DFT results

At the TASK level, missing O atom with N added, near the boundary of amorphous Al2O3 on amorphous In3GaZn2O8 (5.2 angstroms inside the Al2O3 (amorphous) from interface 1) (remark: one site in one model; shallow levels aren't counted) shows a q(EF = E_VBM), a-In3GaZn2O8 of 1 e and a stable charge state at the CBM of amorphous In3GaZn2O8 of -1 e.
According to DFT-HSE06, a doubly H-occupied O vacancy in amorphous indium gallium zinc oxide (In:Ga:Zn = 1:4:1) (remark: a learned potential made the glass; not checked against measurements) has a std. dev. of ΔEr per H over sites, vacancy filled from H2 gas, charge 0 when empty and 0 when filled, Fermi level at the conduction band minimum of 0.24 eV and a std. dev. of ΔEr per H over sites, vacancy filled from H2 gas, charge +2 when empty and 0 when filled, Fermi level at the conduction band minimum of 0.24 eV.
At the r2SCAN+rVV10 level, Ag ad-cluster of 3 atoms on Si(111) with full H termination, one H to each top Si atom (putative global minimum, unreacted with the surface) (remark: this method missed its lab check) shows an energy gain per atom on clustering of isolated adatoms (positive if clustering is favourable) of 0.82 eV, an E_(N−1) + E1 − EN (adsorbed clusters and isolated adatom) of 1.16 eV, a formation energy per metal atom (reference: bulk metal) of 1.73 eV and a mean adsorption energy per atom relative to free atoms (positive = exothermic) of 1.45 eV.
At the HSE06 ΔSCF on r2SCAN+rVV10 geometries level, an S atom (bonded to H and C, and to Al of the surface) of intact adsorbed MeSH on bare α-Al2O3(0001) (coverage 0.73 per nm²) (remark: not checked against measurements) shows a core-level S 2p3/2 binding-energy shift (relative to S bonded to H and C in gaseous MeSH) of 0.73 eV.
According to PBEsol ΔSCF on r2SCAN+rVV10 geometries, an O atom (bonded to C; O-C 1.14 Å) of intact adsorbed W(CO)6 on Mo(110) with half a monolayer of O adsorbed at three-fold hollows in a (2×1) pattern (surface coverage 0.89 nm⁻²) (remark: its lab check passed, but had no case like this; at best metastable, as a reacted form is lower) has a binding energy of the O 1s photoemission line (zero at the Fermi level, calibrated using one measured line) of 533.02 eV.
According to DFT-PBEsol, polar orthorhombic (Pca21) HfO2 with Nb on 6.25% of the cation sites and N on 3.12% of the anion sites (stress-free, one quasi-random Hf30Nb2O62N2 cell) (remark: not checked against measurements) has a calculated energy gap (counting any defect levels) of 3.2 eV.
According to DD-PBE0 on HSE06 geometries, an interstitial C atom in AlN (charge 0, spin 1, about Cs symmetry, nucleus: C with 1 N at 1.31 Å and 3 Al at 1.91 to 2.27 Å, part of the defect and with the most spin) (remark: the ground state is unsure) has a ¹³C isotropic hyperfine parameter a_iso of 9.19 MHz, an axial component b of the carbon-13 hyperfine tensor (A∥ = a + 2b) of -20.4 MHz and a site spin magnetisation (Voronoi-cell integration) of 0.801 electrons.
According to HSE06-D3(BJ)//r2SCAN+rVV10, the etch step (*Ge)2(*GeCl)SiCl → the surface without it + SiCl2(g) (SiCl2 leaving, with its neighbour's Cl) on Si0.5Ge0.5(100)-(2×1), with one Cl on each dimer atom (at the Si that starts bonded to Cl at 2.04, Ge at 2.38, Ge at 2.39 and Ge at 2.46 Å, whose 2.39 Å bond breaks, whose 2.38 Å bond breaks, whose 2.46 Å bond breaks, 1.22 nm² cell) (remark: r2SCAN+rVV10 missed its lab check on desorption; for the first to leave a perfect terrace; one random arrangement of the alloy) has an energy of reaction to form the isolated products of 4.43 eV and an energy required to desorb the volatile reaction product of 0.91 eV.
According to B2GP-PLYP-D3(BJ)//ωB97X-D3(BJ), gaseous CrMe (name: methylchromium) (remark: not checked against measurements; spin-contaminated) has an E(neutral) − E(anion) with both at the neutral equilibrium geometry of 0.39 eV, an adiabatic electron affinity EA_ad of 0.42 eV and a negative-ion vertical detachment energy of 0.41 eV.
At the PBE0-D3(BJ)//ωB97X-D3(BJ) level, the PtF5 + CH3F abstraction channel of the gas-phase PtF6 + CH3 reaction (remark: the same calculation in ωB97M-V missed its lab check on activation energies; spin-contaminated; part of the path wasn't followed, so the barrier may be higher; strong spin-orbit coupling is left out) shows a transition-state enthalpy at 298 K (relative to the separated reactants, doublet path) of -34.0 kJ/mol.
At the ωB97X-D3(BJ) level, the gas-phase abstraction TaI5 + CH3 → TaI4 + CH3I shows an entropy change of the reaction at 298 K and 1 bar of 25.6 J/(mol K) and a zero-point energy difference (products minus reactants) of 16.9 kJ/mol.
According to DFT-r2SCAN, an O atom (bonded to 4 Ga; 3.62 Å from the defect) at interstitial H (charge -1; as H on metal; nearest metals Ga at 1.6 Å, Ga at 2.8 Å, Ga at 2.9 Å, Ga at 3.0 Å and Ga at 3.2 Å) in amorphous Ga2O3 (remark: not checked against measurements; a learned potential made the glass; usually not the lowest form at this charge; without the cell's charged background, about 0.2 eV higher per unit of positive charge; with the core hole its sign may differ) has an O 1s binding energy shift in the initial-state approximation, relative to the O mean in the pristine film of 0.05 eV and an initial-state oxygen 1s core-electron binding energy minus that of the same atom without the defect of -0.26 eV.